DFT-LDA run on tetragonal calcium silicon nitride (110) in I-42d, 7.4 Å film (remark: doubtful: it includes the strain energy of another functional's geometry) finished: surface energy σ = 1.87 J/m^2
HSE06 hybrid DFT run on orthorhombic Ag4Au3 (010) in Immm, 8.2 Å film finished: computed VBM–CBM gap = 0.00 eV
DFT (PBEsol) run on rhombohedral GaZnAu4Sc2 (11-20) in R-3m, 4.6 Å film finished: vacuum work function = 4.23 eV
r2SCAN+D3(BJ) run on monoclinic ordered Bi2S1.5Te1.5 in Cm, neutral sulfur antisite on the tellurium site (S(Te)) (site 2 of 3), 30-atom cell finished: mean outward displacement of first-shell atoms from the defect site = -0.077 Å, greatest distance moved by any host atom = 0.077 Å
r2SCAN meta-GGA run on orthorhombic CeYbSe3 in Cmcm finished: ΔE_f = -2.03 eV per atom
DFT (PBEsol) run on TiCo2Ni in P4/mmm, neutral Ti vacancy, 32-atom cell finished: DOS near E_F (about ±0.4 eV) = 1.077 states/eV per atom, spin polarization near E_F = -53.62 %, cell spin magnetic moment = 17.12 μ_B, maximum site-projected spin moment = 1.295 μ_B
r2SCAN meta-GGA run on 4H-Ge in P63/mmc, W substituting for Ge (site 2 of 2), 1 in 32 finished: lattice constant a = 4.013 Å, unit cell dimension c = 13.18 Å, average distance from the impurity site to the 4 nearest atoms = 2.485 Å, change in cell volume per atom = 0.794 %
HISS run on monoclinic Y4CNS2 in P2/m finished: V/N = 18.1 Å3/atom
MS1 run on Y2NbFeSi2 in P-4m2 finished: DOS near E_F (about ±0.4 eV) = 0.717 states/eV per atom, spin polarization near E_F = 2.19 %, maximum site-projected spin moment = 2.467 μ_B
HSE06 hybrid DFT run on YCu4P2 in P42/mnm finished: DOS near E_F (about ±0.4 eV) = 0.191 states/eV per atom
PET-OMat-S (machine-learned potential) run on monoclinic HgAg2GeS3Se (010) in Cm, 4.0 Å film finished: surface energy σ = 0.29 J/m^2
DFT (PBEsol) run on L12 GaFe3 finished: DOS near E_F (about ±0.4 eV) = 0.683 states/eV per atom, spin polarization near E_F = -13.38 %, G_VRH = 68.54 GPa, VRH Young's modulus = 183.5 GPa, c11 = 220.3 GPa, c12 = 174.8 GPa
rMS-RPBEl run on strontium peroxide, (100) slab, about 10 Å thick, with S for the outermost O finished: computed VBM–CBM gap = 2.56 eV
WC run on SrNi2V2O8 in R-3 finished: maximum site-projected spin moment = 1.405 μ_B
DFT (PBEsol) run on GdRuSi in P4/nmm, (100) surface, 8.3 Å film finished: DOS near E_F (about ±0.2 eV) = 0.839 states/eV per atom, spin polarization near E_F = -7.19 %, maximum site-projected spin moment = 6.843 μ_B
WC run on hexagonal SnPt3La2 in P6_3/mmc, antimony dopant on a tin site (Sb(Sn)), 1 in 6 (remark: doubtful: it includes the strain energy of another functional's geometry) finished: ΔE_sub = -0.48 eV
DFT (PBEsol) run on YPdAs, (100) film, about 14 Å thick (on the ordered crystal's own axes) finished: lattice constant a = 4.097 Å, unit-cell edge length b = 7.840 Å, average distance from each atom to its closest neighbor = 2.653 Å, separation of the outermost nuclei along the surface normal = 13.07 Å
HSE06 hybrid DFT run on orthorhombic ordered Cd0.75Zn0.25Se0.5Te0.5 in Amm2 finished: computed widest band gap in the vicinity of the Fermi level = 1.318 eV, computed E_gap (HOMO-LUMO) = 1.318 eV
r2SCAN meta-GGA run on tetragonal NiVLaP2 in I-4m2 finished: lattice constant a = 3.851 Å, unit cell dimension c = 11.73 Å, ρ = 5.928 g/cm3, average distance from each atom to its closest neighbor = 2.487 Å, minimum atomic pair distance r_min = 2.313 Å
MS-B86bl run on Co3CuAl4 in P4/mmm, neutral Co vacancy (site 2 of 2), 32-atom cell, from the pure elements (remark: doubtful: it includes the strain energy of another functional's geometry) finished: defect formation enthalpy ΔH_f = 1.50 eV
r2SCAN meta-GGA run on triclinic ordered CdS0.4Se0.4Te0.2 in P1, neutral tellurium antisite on the selenium site (Te(Se)) (site 2 of 2), 30-atom cell, from the pure elements finished: defect formation enthalpy ΔH_f = 0.52 eV
SevenNet-l3i5 (machine-learned potential) run on LaNiRuGe2 in I-4m2, (100) surface, 6.1 Å film finished: surface energy σ = 1.18 J/m^2
MS-B86bl run on monoclinic pentatungsten trisilicide in C2/c, bismuth dopant on a tungsten site (Bi(W)) (15-fold site), 1 in 20 finished: DOS near E_F (about ±0.4 eV) = 0.554 states/eV per atom
r2SCAN meta-GGA run on tetragonal Ni2PtCo3 (001) in I4_1/amd, 15.8 Å film finished: vacuum work function = 4.59 eV
rMS-RPBEl run on orthorhombic ordered Cu3Ag2Zn0.5Cd0.5 in Amm2 (remark: doubtful: it includes the strain energy of another functional's geometry) finished: ΔE_f = 0.07 eV per atom
DFT-LDA run on cubic Mg6Si2N (111) in Fm-3m, 9.8 Å film finished: ionization potential (IP) = 4.13 eV
DFT (PBEsol) run on monoclinic Au2Rb4O (010) in C2/m, 8.7 Å film finished: CBM depth below vacuum = 1.66 eV
r2SCAN meta-GGA run on Al2CaTe4, (100) slab, about 12 Å thick (on the ordered crystal's own axes) finished: CBM depth below vacuum = 3.82 eV
r2SCAN meta-GGA run on orthorhombic bismuth indate (001) in Pnma, 5.6 Å film finished: surface energy σ = 0.56 J/m^2
r2SCAN meta-GGA run on trigonal Zn8AgSc3 in P3m1 (remark: doubtful) finished: energy of mixing ΔE_mix (reference states: ScZn2 and AgZn2, both in space group P63/mmc) = -30.99 meV per atom
HSE06 hybrid DFT run on monoclinic Al7P4As3 in C2, selenium dopant on a phosphorus site (Se(P)) (site 2 of 2), 1 in 8 finished: computed widest band gap in the vicinity of the Fermi level = 2.129 eV, computed E_gap (HOMO-LUMO) = 0.000 eV
DFT (PBEsol) run on rhombohedral Au4MgCa2Sr (10-10) in R-3m, 5.7 Å film finished: computed VBM–CBM gap = 0.00 eV